HISS gives interstitial H near the polar-face SiO2/4H-SiC interfaces, model 3 (3.1 Å inside the a-SiO2 layer from interface 1, the (0001) Si face of 4H-SiC, 1 O bonding in the +1 charge state, 1 Si in the -1 charge state) (remark: one site in one model; shallow levels aren't counted; its depth differs with its charge) a most stable defect charge state at the valence-band edge of 4H-SiC of 1 e and a stable charge state at the CBM of 4H-SiC of -1 e.